When a surface N atom (bonded to 3 Ga, and to Si of the adsorbate; 0.1 Å above the adsorbate-free surface's top heavy atom) beside reacted SiH2Cl2 (split into ClH2Si (on Ga and N) and Cl (on Ga)) on bare GaN(10-10) (coverage 1.01 per nm²) is calculated with r2SCAN+rVV10 (remark: other products may be lower), the shortest N-Ga bond distance is 1.99 angstrom, the max. N-Ga bond distance is 2.00 angstrom and the N–Si(ads) bond length is 1.74 angstrom.